crystal, symmetry, theory, result
Tl3Ba3HfIrTa4O18, P-3m1, DFT-r2SCAN, volumetric mass density 9.85 g cm⁻³; cohesive energy of the solid 6.34 eV atom⁻¹
hexagonal Mn2VS3, #187, r2SCAN+rVV10, volumetric mass density 4.28 g cm⁻³; energy above the convex hull of competing phases 38 meV atom⁻¹; cohesive energy of the solid 4.66 eV atom⁻¹